Computed values

We ran SCAN+rVV10 on Ca2ScCu4Ge3 (#115) and found that its electronic DOS in a window of about ±0.2 eV centered on the Fermi energy is 0.395 states/eV per atom.

When Sn3Se4 (#12) (-2% isotropic strain within the (001) plane) is calculated with DFT (PBEsol), the electronic DOS in a window of about ±0.2 eV centered on the Fermi energy is 0.370 states/eV per atom, the ΔE vs. the undeformed cell is 4.530 meV per atom and the mean in-plane stress (negative in compression) is -1.284 GPa.